Computed values

According to HSE06, Zr2Fe8SiGe3 (Amm2) (remark: doubtful) has an energy of mixing from ZrFe4Si2 and ZrFe4Ge2 in the P42/mnm structure of 0.297 meV/atom.